Simulation summary

DFT-r2SCAN gives Sr2PtAgN in P4/mmm a plasma frequency of 3.91 eV, a rms Fermi velocity of 6.10 ×10⁵ m/s, a resistivity times mean free path of 20.4 ×10⁻¹⁶ Ω m², a lowest plasma frequency of 3.22 eV, a highest plasma frequency of 4.99 eV and a resistivity times mean free path along best axis of 12.3 ×10⁻¹⁶ Ω m². DFT-r2SCAN gives MgCu6Ga6 in Immm a plasma frequency of 5.56 eV, a rms Fermi velocity of 7.50 ×10⁵ m/s, a resistivity times mean free path of 12.6 ×10⁻¹⁶ Ω m², a lowest plasma frequency of 5.36 eV, a highest plasma frequency of 5.70 eV and a resistivity times mean free path along best axis of 11.9 ×10⁻¹⁶ Ω m². DFT-r2SCAN gives MgMnNi2C in No. 123 a plasma frequency of 2.71 eV, a rms Fermi velocity of 3.22 ×10⁵ m/s, a resistivity times mean free path of 22.2 ×10⁻¹⁶ Ω m², a lowest plasma frequency of 2.59 eV, a highest plasma frequency of 2.95 eV and a resistivity times mean free path along best axis of 18.3 ×10⁻¹⁶ Ω m². DFT-r2SCAN predicts that Pt13Cu3 in No. 38 has a plasma frequency of 4.62 eV, a rms Fermi velocity of 3.15 ×10⁵ m/s, a resistivity times mean free path of 8.44 ×10⁻¹⁶ Ω m², a lowest plasma frequency of 4.53 eV, a highest plasma frequency of 4.79 eV and a resistivity times mean free path along best axis of 8.32 ×10⁻¹⁶ Ω m². DFT-r2SCAN predicts that Y2Cu3ZnGa4 in No. 115 has a plasma frequency of 5.72 eV, a rms Fermi velocity of 7.67 ×10⁵ m/s, a resistivity times mean free path of 12.0 ×10⁻¹⁶ Ω m², a lowest plasma frequency of 5.32 eV, a highest plasma frequency of 5.91 eV and a resistivity times mean free path along best axis of 11.0 ×10⁻¹⁶ Ω m². DFT-r2SCAN gives Mo3Fe2N in No. 213 a plasma frequency of 1.64 eV, a rms Fermi velocity of 1.38 ×10⁵ m/s, a resistivity times mean free path of 29.2 ×10⁻¹⁶ Ω m² and a spin polarisation of current of -2 %. DFT-r2SCAN predicts that ZrCo2Ga3 in Cmcm has a plasma frequency of 2.44 eV, a rms Fermi velocity of 2.64 ×10⁵ m/s, a resistivity times mean free path of 23.9 ×10⁻¹⁶ Ω m², a lowest plasma frequency of 2.29 eV, a highest plasma frequency of 2.58 eV and a resistivity times mean free path along best axis of 20.8 ×10⁻¹⁶ Ω m². DFT-r2SCAN predicts that SrRhPdSnSb in No. 129 has a plasma frequency of 4.95 eV, a rms Fermi velocity of 5.92 ×10⁵ m/s, a resistivity times mean free path of 12.6 ×10⁻¹⁶ Ω m², a lowest plasma frequency of 4.92 eV, a highest plasma frequency of 5.02 eV and a resistivity times mean free path along best axis of 12.6 ×10⁻¹⁶ Ω m².